Calculated properties

r2SCAN+rVV10 predicts that Ruddlesden-Popper Sr2TiO4 with Ti-site Hf substitution (x = 2/4 per formula unit) (lowest arrangement found, stress-free, space group P21/c, the ideal Ruddlesden-Popper cell's axes a ≤ b) (remark: not checked against measurements) has a lattice parameter a of 3.979 Å, a b of 3.979 Å, a lattice parameter c of 12.614 Å, a formula-unit volume of 99.85 Å³ and an average cation–anion–cation bond angle between linked octahedra of 176.1 degrees.
detailed balance with unit sticking on optB88-vdW//rev-vdW-DF2 predicts that HF adsorbed on Si-terminated CoSi2(111) (remark: the same calculation in rev-vdW-DF2 missed its lab check on binding energies) has a lg(k_des/s⁻¹) at T = 200 °C of 11.6, a lg(k_des/s⁻¹) at T = 300 °C of 11.9 and a lg(k_des/s⁻¹) at T = 400 °C of 12.1.
rev-vdW-DF2 predicts that NH adsorbed on Rh(111) has a smallest bond length between N of the adsorbate and Rh of the surface of 1.97 Å and a N–H bond distance in the adsorbate of 1.03 Å.
rev-vdW-DF2 predicts that the reaction Ru(EtCp)2* → Ru(EtCp)* + (EtCp)* on Ru(0001) precovered with 0.6 (EtCp) per nm² (A = 1.59 nm²) (remark: DFT didn't follow the whole path) has a length of the breaking Ru-C bond in the transition state of 2.29 Å, a transition-state imaginary-mode wavenumber with immobile slab atoms, sign dropped of 77 cm⁻¹, a q_ads(TS), net Bader charge of -0.22 e and a ΔE_ZPE‡ for the forward reaction of -0.13 eV.
rev-vdW-DF2//r2SCAN+rVV10 predicts that the reaction O(surface) + 2 HF(g) → 2 F(surface) + H2O(g) on rearranged form of fluorinated monoclinic ZrO2(-111), with F, after replacing 0.8 O per nm² by 2 F each (1.33 nm² cell) (remark: not checked against measurements; a rebuilt layer, which a real surface needn't reach) has a mean reaction energy between zero coverage and this coverage of -0.95 eV.
r²SCAN gives Ga on Si's site in 4H-SiC (P63mc) (4H polytype, charge -1, on the Si site with 4 C at 1.89 to 1.90 Å, atom: Si with 4 C at 1.84 to 1.90 Å, 3.1 Å from the defect) a ground-state Bader charge of Si of 2.77 e and a Δq_Bader(Si) relative to the pristine bulk of 0.01 e.
HSE06 on r2SCAN geometries predicts that a Ga atom (bonded to 6 O; 3.29 Å from the defect) at an O vacancy (charge 0; the missing O was bonded to 1 In and 2 Ga; nearest metals Ga at 1.6 Å, In at 1.6 Å, Ga at 2.7 Å, Ga at 3.0 Å and In at 3.2 Å) in amorphous In-Ga oxide (In:Ga = 1:1) (remark: such values missed their lab check; a learned potential made the glass) has a gallium-71 quadrupolar coupling C_Q of -11.7 MHz.
r²SCAN gives tantalum incorporated on the scandium sublattice (Ta_Sc) in scandium trialuminide (Pm-3m) a relaxation volume V_rel calculated with a supercell of 216 lattice sites of -7.6 Å³, a shortest defect–Al distance of 2.86 Å and a Q_Bader(Ta), defect atom of -0.66 e.
ωB97M-V//ωB97X-D3(BJ) predicts that gaseous MoO(acac)⁻ (singlet, anion of: (acetylacetonato)oxomolybdenum) (remark: the triplet is spin-contaminated, so the true gap may differ much; spin-contaminated) has a ΔE_elec(triplet − singlet) of 0.15 eV.
RPBE on r2SCAN geometries gives vacancy-mediated migration of copper in TiAlN2 (I4_1/amd) (atomically ordered alloy, impurity substituting for nitrogen and paired with a vacant nitrogen site) (remark: the same calculation in r2SCAN missed its lab check) an activation energy of diffusion at a fixed vacancy concentration of 2.40 eV.
PBE0-D3(BJ) predicts that the gas-phase reaction Te(tBu)2 → TeH(tBu) + Me2C=CH2 (remark: not checked against measurements) has a ΔrH(298 K) of 80.1 kJ mol⁻¹ and an entropy of reaction, ΔS_rxn (T = 298 K, P = 1 bar) of 191 J/(mol K).
HSE06 gives a vacancy of Si in diamond cubic Si (Fd-3m) (charge -1, spin 1/2, about C2v symmetry, nucleus: Si with 4 Si at 2.36 to 2.38 Å, 4.05 Å from the atom with the most spin, mean of 2 alike) (remark: not the lowest state that a search found; the ground state is unsure; rough, as it's sensitive to the k-mesh; the isotropic part lacks core polarization) a ²⁹Si HFC A_xx (principal value of smallest magnitude) of -20.5 MHz, a middle principal silicon-29 HFC value by magnitude of -21.3 MHz and a ²⁹Si A-tensor eigenvalue of greatest magnitude of -32.8 MHz.